Calculated properties

A substitutional tin atom adjacent to an interstitial hydrogen atom (Sn_Si–H_i) in diamond cubic Si (charge 0, spin 1/2, about C3v symmetry, nucleus: Si with 4 Si at 2.35 to 2.36 Å, 3.95 Å from the atom with the most spin, mean of 3 alike) was studied in HSE06 (remark: this charge is never the stable one; sensitive to the k-mesh; the isotropic part lacks core polarization), where its ²⁹Si principal hyperfine coupling constant (smallest in magnitude) equals -7.72 MHz, its ²⁹Si A-tensor principal component of second-largest magnitude equals -8.29 MHz and its largest-magnitude principal component of A(²⁹Si) equals -17.4 MHz.